First-principles data

- Hf₄ON [Cmmm]: HISS+SOC electronic density of states near the Fermi level (within about 0.2 eV) 0.303 states/eV per atom
- Pt5Al [P-62m], on the lattice of Pt5In: r2SCAN+D3(BJ) electronic density of states near the Fermi level (within about 0.2 eV) 0.977 states/eV per atom
- Sn₂AlCuO₆ [R3], at 8 GPa: DFT (r2SCAN) electronic density of states near the Fermi level (within about 0.2 eV) 0.603 states/eV per atom
- MoPt2-type CrNi2 [Immm]: DFT-PBEsol electronic density of states near the Fermi level (within about 0.2 eV) 0.930 states/eV per atom, average electron speed at the Fermi level 2.846 10⁵ m/s